Y2RhGa [P21/m] / r2SCAN / reflectance at 450 nm 44 % / reflectance at 550 nm 52 % / reflectance at 633 nm 56 % / reflectance at 650 nm 56 %
Ba1 Ca5 Zn6 [Cmmm] / r2SCAN / reflectance at 450 nm 59 % / reflectance at 550 nm 59 % / reflectance at 633 nm 56 % / reflectance at 650 nm 56 %
B2 In1 Rh5 Sc2 [P4/mbm] / r2SCAN / reflectance at 450 nm 44 % / reflectance at 550 nm 51 % / reflectance at 633 nm 51 % / reflectance at 650 nm 51 %
Ge1 Pd1 Si2 Sr1 [I4mm] / r2SCAN / reflectance at 450 nm 51 % / reflectance at 550 nm 47 % / reflectance at 633 nm 46 % / reflectance at 650 nm 47 %
BaCaAuTe3 [Cmcm] / r2SCAN+rVV10 / reflectance at 450 nm 27 % / reflectance at 550 nm 19 % / reflectance at 633 nm 14 % / reflectance at 650 nm 13 %
Al2 Sc1 Y4 [R-3m] / r2SCAN / reflectance at 450 nm 43 % / reflectance at 550 nm 45 % / reflectance at 633 nm 52 % / reflectance at 650 nm 53 %
Al1 Ga2 Hf1 [I-4m2] / r2SCAN / reflectance at 450 nm 59 % / reflectance at 550 nm 51 % / reflectance at 633 nm 47 % / reflectance at 650 nm 47 %
In2 Mg6 Sn1 [P42/mnm] / r2SCAN / reflectance at 450 nm 86 % / reflectance at 550 nm 85 % / reflectance at 633 nm 85 % / reflectance at 650 nm 84 %
Ir2 Mg1 Nb2 [P4/mbm] / r2SCAN / reflectance at 450 nm 54 % / reflectance at 550 nm 54 % / reflectance at 633 nm 54 % / reflectance at 650 nm 54 %
Ir3 Nb2 Rh1 [Cmmm] / r2SCAN / reflectance at 450 nm 63 % / reflectance at 550 nm 61 % / reflectance at 633 nm 61 % / reflectance at 650 nm 61 %
Mg5Rh2AgIn2 [P4/mbm] / r2SCAN / reflectance at 450 nm 59 % / reflectance at 550 nm 65 % / reflectance at 633 nm 69 % / reflectance at 650 nm 69 %
Al11 W4 [P-1] / r2SCAN / reflectance at 450 nm 47 % / reflectance at 550 nm 47 % / reflectance at 633 nm 47 % / reflectance at 650 nm 47 %
Pt7 Ti1 [I4/mmm] / r2SCAN / reflectance at 450 nm 64 % / reflectance at 550 nm 68 % / reflectance at 633 nm 70 % / reflectance at 650 nm 71 %
In12 Pd1 Sc4 [Im-3m] / r2SCAN / reflectance at 450 nm 60 % / reflectance at 550 nm 63 % / reflectance at 633 nm 63 % / reflectance at 650 nm 64 %
Nb1 Rh1 Ta4 [Cmmm] / r2SCAN / reflectance at 450 nm 62 % / reflectance at 550 nm 64 % / reflectance at 633 nm 64 % / reflectance at 650 nm 64 %
Ni4GaSi [Pmc21] / r2SCAN / reflectance at 450 nm 46 % / reflectance at 550 nm 55 % / reflectance at 633 nm 60 % / reflectance at 650 nm 61 %
Ga2 La2 Ru1 [C2/m] / r2SCAN / reflectance at 450 nm 53 % / reflectance at 550 nm 54 % / reflectance at 633 nm 55 % / reflectance at 650 nm 55 %
Al1 Ga4 Pt3 Sr2 [P-4m2] / r2SCAN / reflectance at 450 nm 56 % / reflectance at 550 nm 58 % / reflectance at 633 nm 64 % / reflectance at 650 nm 64 %
Hf2CBi2 [R-3m] / r2SCAN+rVV10 / reflectance at 450 nm 54 % / reflectance at 550 nm 55 % / reflectance at 633 nm 59 % / reflectance at 650 nm 60 %
Ir3 Rh1 [Cmmm] / r2SCAN / reflectance at 450 nm 77 % / reflectance at 550 nm 76 % / reflectance at 633 nm 76 % / reflectance at 650 nm 76 %
Cu4 Sc3 Si2 Sn2 [Immm] / r2SCAN / reflectance at 450 nm 52 % / reflectance at 550 nm 50 % / reflectance at 633 nm 51 % / reflectance at 650 nm 51 %
Hf1 Rh2 Zr6 [C2/m] / r2SCAN / reflectance at 450 nm 54 % / reflectance at 550 nm 58 % / reflectance at 633 nm 60 % / reflectance at 650 nm 60 %
Sc4MgAg3 [Pmmm] / r2SCAN / reflectance at 450 nm 44 % / reflectance at 550 nm 43 % / reflectance at 633 nm 49 % / reflectance at 650 nm 50 %
Pb1 Te4 Y5 [I4/m] / r2SCAN+rVV10 / reflectance at 450 nm 31 % / reflectance at 550 nm 35 % / reflectance at 633 nm 32 % / reflectance at 650 nm 31 %